crystal; system; theory; remark; ΔBE(O 1s) relative to the O mean in the defect-free film [eV]
am-InGaZnO4; "O atom (neighbours Zn at 1.93 Å (which has 4 O), Zn at 1.97 Å (4 O), Zn at 2.10 Å (4 O), In at 2.10 Å (5 O); 2.32 Å from the defect) at an O vacancy holding one H (charge -1; as H on metal; the missing O was bonded to 1 Ga and 3 Zn; nearest metals Zn at 1.8 Å, Zn at 1.9 Å, Zn at 2.0 Å, Ga at 3.0 Å and In at 3.3 Å)"; HSE06 ΔSCF on r2SCAN geometries; "not checked against measurements; a learned potential made the glass; it may ionize in a larger cell; metals trap two of the electrons, and in HSE06 such forms are almost never as stable as charge +1; without the cell's charged background, about 0.2 eV higher per unit of positive charge"; -0.88